Simulation summary

Within r2SCAN+D3(BJ), ordered In0.875Ga0.125Se0.5S0.5 (No. 156) (biaxial ε∥ = +3%, (0001) plane) is found to have a calculated energy band gap of 0.5 eV.

Zr2W3TiC6 (No. 99) was studied in vdW-DF, where its density of states N(E) averaged over approximately EF ± 0.4 eV equals 0.390 states/eV per atom.